Computed values

- La12PdAuIn4 in P-62m: HISS (remark: doubtful: the cell and its end members may not have kept one structure) La6PdIn2–La6AuIn2 mixing energy (P-62m endmembers as reference) -4.304 meV atom⁻¹